DFT results

Crystal  Symmetry  Case  Theory  Work function [eV]
Zr3P  Cmcm  (011) surface  r2SCAN meta-GGA  3.92